Computed values

- cubic Co (301) surface [Fm-3m], unreconstructed, vicinal to (100): RPBE on rescaled PBEsol geometries (remark: not checked against measurements) surface energy 2.36 J/m2; vs lab value: Co (Fm-3m): mean surface energy = 2.282 J/m² (high temperature, near melting point)
- a free-standing (010) film of 6 cation layers cut from polar orthorhombic (Pca21) HfO2, polar axis c, at -3% biaxial strain, bare: PBEsol on r2SCAN+rVV10 geometries (remark: not checked against measurements; it may have no barrier to the lower form; only metastable) surface energy (mean of both faces, relative to the equally strained crystal) 1.99 J/m2, energy relative to the bulk monoclinic (P21/c) phase without strain 652.6 meV per cation, magnitude of the difference between its faces' vacuum levels 0.00 eV
- antipolar o-ZrO2 (100) film (Pbca, freestanding, 4 cation layers thick), indexed on a 10.1 × 5.3 × 5.1 Å cell, bare: r2SCAN on r2SCAN+rVV10 geometries (remark: not checked against measurements; it may have no barrier to the lower form; only metastable) surface energy (mean of both faces) 1.87 J/m2, energy relative to the bulk monoclinic (P21/c) phase 821.2 meV per cation, magnitude of the difference between its faces' vacuum levels 0.00 eV
- substrate-free (10-11) slab of 6 cation planes cut from hexagonal La2O3 (space group P-3m1), indexed on a 3.9 × 3.9 × 6.1 Å cell, 2×1 cell, with 3 H2O taken up on each face per 55 Å² cell: PBEsol on r2SCAN+rVV10 geometries (remark: the same calculation in r2SCAN+rVV10 missed its lab check) surface energy (mean of both faces, relative to the crystal and free H2O at 0 K) -0.35 J/m2, energy change from the bare film (per H2O taken up, negative if favorable) -1.756 eV